First-principles data

## P replacing one Si atom near the interface of the Si<sub>2</sub>N<sub>2</sub>O/Si(001) stack after H addition, d<sub>int</sub> = 3.5 Å (in Si, from interface #1)
hybrid DFT (HSE06) results
remark: one site in one model; includes a wider rearrangement of the stack; an unsure charge correction; not checked against measurements
ΔE<sub>pass</sub> (molecular H<sub>2</sub> reference, E<sub>F</sub> at Si midgap, negative if exothermic): -0.80 eV

## a regular Si-Si bond with added 2 H near the interface of SiO2 on relaxed Si0.25Ge0.75(001), 0.7 Å into the Si0.25Ge0.75 from interface 2
HISS results
remark: one site in one model; not checked against measurements
energy change upon passivation, with atoms supplied by or released as H<sub>2</sub> molecules and the Fermi energy at the center of the Si<sub>0.25</sub>Ge<sub>0.75</sub> bandgap (negative when exothermic): -0.22 eV

## C on Si's site with added H near the interface of SiO2 on the polar faces of 4H-SiC, 3.8 Å into the 4H-SiC from interface 2, the C face, (000-1), of 4H-SiC against SiO2
DFT (r2SCAN) results
remark: one site in one model; the passivant doesn't stay bonded at the defect; not checked against measurements
reaction energy ΔE for passivation with H<sub>2</sub> molecules as the atom reservoir (ΔE < 0 if exothermic, E<sub>F</sub> at midgap in 4H-SiC): 0.31 eV

## defect complex of an oxygen vacancy and an added hydrogen atom near the a-SiO<sub>2</sub>/a-InGaZnO<sub>4</sub> heterointerface (model 2), 1.2 Å into the a-InGaZnO<sub>4</sub> from interface 1
DFT (r2SCAN) results
remark: one site in one model; the defect moves or rebonds away from this site; a lower state of another sort isn't counted; an unsure charge correction; a lower structure may be missing; the passivant doesn't stay bonded at the defect; its depth differs with its charge; not checked against measurements
ΔE<sub>pass</sub> relative to H<sub>2</sub> molecules, E<sub>F</sub> at mid-gap of a-InGaZnO<sub>4</sub> (negative = exothermic): -1.24 eV

## O vacancy with added 2 H near the interface of SiO2 on Si0.5Ge0.5(001) strained to Si, 0.3 Å deep in Si<sub>0.5</sub>Ge<sub>0.5</sub>, measured from interface 1
hybrid DFT (HSE06) results
remark: one site in one model; not checked against measurements
energy change upon passivation, with atoms supplied by or released as H<sub>2</sub> molecules and the Fermi energy at the center of the Si<sub>0.5</sub>Ge<sub>0.5</sub> bandgap (negative when exothermic): -0.46 eV

## O on N's site with added H near the interface of Si3N4 on the polar faces of Al0.25Ga0.75N, in Al<sub>0.25</sub>Ga<sub>0.75</sub>N, 4.1 Å from the metal-polar Al<sub>0.25</sub>Ga<sub>0.75</sub>N(0001)/Si<sub>3</sub>N<sub>4</sub> interface (no. 1)
hybrid DFT (HSE06) results
remark: one site in one model; the passivant doesn't stay bonded at the defect; its depth differs with its charge; not checked against measurements
energy change upon passivation, with atoms supplied by or released as H<sub>2</sub> molecules and the Fermi energy at the center of the Al<sub>0.25</sub>Ga<sub>0.75</sub>N bandgap (negative when exothermic): 1.34 eV

## an O vacancy with added H near the interface of SiO2 on the polar faces of GaN, 1.4 Å into the amorphous SiO2 from interface 2, the N face, (000-1), of GaN against SiO2
HISS results
remark: one site in one model; includes a wider rearrangement of the stack; the passivant doesn't stay bonded at the defect; not checked against measurements
energy change upon passivation, with atoms supplied by or released as H<sub>2</sub> molecules and the Fermi energy at the center of the GaN bandgap (negative when exothermic): 0.24 eV

## hydrogen–oxygen-vacancy complex in the vicinity of the Si(001)–SiO<sub>2</sub> interface, d<sub>int</sub> = 0.3 Å (in Si, from interface #1)
hybrid DFT (HSE06) results
remark: one site in one model; not checked against measurements
ΔE<sub>pass</sub> (molecular H<sub>2</sub> reference, E<sub>F</sub> at Si midgap, negative if exothermic): 0.93 eV